r2SCAN+rVV10 run on free-standing ZrO₂ slab (parent phase: polar orthorhombic Pca21, orientation: (111), cation layers: 3), spontaneous polarization along c, positive termination takes up 1 OH⁻ and negative termination 1 H⁺, both per 46 Å² (remark: not checked against measurements; sensitive to the arrangement of H; the k-mesh can miss a band edge) finished: ionization potential of the positively poled surface = 6.53 eV, ionisation energy at the polarisation's negative face = 6.19 eV, χ (P⁺ surface) = 2.43 eV, electron affinity (negative polarization face) = 2.09 eV, calculated band-gap energy (counting any surface states) = 4.10 eV
one-shot HSE06 on r2SCAN+rVV10 orbitals and geometries run on free-standing Hf₀.₅Zr₀.₅O₂ slab (parent phase: polar orthorhombic Pca21, orientation: (010), cation layers: 6), [001] polar axis, layer-by-layer Hf/Zr ordering, peroxide-type O adsorption on both faces (1 added O per face per 27 Å²) (remark: this method missed its lab check; the k-mesh can miss a band edge) finished: depth of the bulk valence band maximum below the higher of the two surface vacuum levels = 8.52 eV, depth of the bulk valence band maximum below the lower of the two surface vacuum levels = 8.42 eV
r2SCAN+rVV10 run on slab model of the monoclinic HfO₂ (110) surface (P21/c, free-standing, 12 cation layers), zero adsorbate coverage (remark: not checked against measurements; the k-mesh can miss a band edge) finished: VBM depth below the mean vacuum level of the two faces = 6.08 eV, χ (mean of both faces) = 1.77 eV, calculated band-gap energy (counting any surface states) = 4.31 eV